DFT results

Calculations on Al$_{3}$Sc (L12, Cu3Au structure type), Σ5 (210)[001] symmetric tilt GB, Zn on Al site (solute swapped for an Al atom 1.9 Å from the plane of the boundary, one per 1.12 nm² of boundary area) with r²SCAN (remark: not checked against measurements) yield an impurity segregation energy with respect to a substitutional lattice site in bulk Al$_{3}$Sc (negative if bound) of -0.05 eV. Calculations on P replacing Sc at the coincidence interface of Al$_{3}$Sc(111) with O-terminated α-quartz SiO$_{2}$(0001) (substituting on the most compressed Sc site, one solute atom per 0.87 nm², matched at 3:4 surface cells, rotated by 30°, SiO$_{2}$ strained by 1.7% and 1.7%) with r²SCAN (remark: not checked against measurements; an idealized interface, with no sites tried inside the SiO2; the partner has distorted; a lower structure may exist; the solute relaxes over 1 Å off that site) yield an impurity segregation energy with respect to a substitutional lattice site in bulk Al$_{3}$Sc (negative if bound) of -3.16 eV. Calculations on Cl substituting for Sc at the coincidence interface of Al3Sc(111) with N-terminated WC-type TaN(0001) (substituting on the most open Sc site, one solute atom per 0.87 nm², matched at 1:4 surface cells, rotated by 0°, TaN strained by -1.6% and -1.6%) with r²SCAN (remark: not checked against measurements; an idealized interface, with no sites tried inside the TaN) yield an impurity segregation energy with respect to a substitutional lattice site in bulk Al$_{3}$Sc (negative if bound) of -1.20 eV.